Computed values

MACE-MPA-0 (machine-learned potential) predicts that BaPdSiGe2 (I4mm) has a VRH shear modulus G of 31.23 GPa, an E_Hill of 80.77 GPa, a single-crystal elastic constant C11 of 107.0 GPa, a single-crystal elastic constant C12 of 42.47 GPa, a single-crystal elastic constant C13 of 44.17 GPa and a single-crystal elastic constant C33 of 110.8 GPa.